- Fe2CoIr6 (P-31m, trigonal): optB86b-vdW volume 13.4 Å^3/atom
- CsAg3Br4 (Pm-3m, cubic): GGA-PBEsol E_form -0.50 eV atom⁻¹